First-principles data

AgZnPdF6 (space group C2/c)
functional: r2SCAN meta-GGA
electron effective mass for density of states calculations: 5.9 m₀
electron effective density of states (Nc) at 300 K: 3.6e+20 cm^-3
ΔE to next CB (same spin): 0.00 eV
effective mass of a hole (m*_h): 4.0 m₀
m*_DOS,h: 3.9 m₀
valence-band effective DOS at 300 K: 2e+20 cm^-3

CsHgF5 (space group Imma)
functional: r2SCAN meta-GGA
E_form: -1.7 eV atom⁻¹